Calculated properties

When one CH4 molecule in densified amorphous SiO2 (at one cell's bottleneck, in a ring of 7 Si and 7 O atoms, centred 1.84 Å from the nearest atom of the undisturbed glass, closest contact H to O 1.82 Å) is calculated with PBE0-D3(BJ) on r2SCAN+rVV10 geometries (remark: not checked against measurements; the glass is a bond-switching model), the permeation barrier (highest point on the lowest-barrier path through the glass, relative to the free gas) is 2.93 eV and the diffusion activation energy ED (maximum along the most favourable pathway through the glass, measured from the most stable site) is 2.87 eV.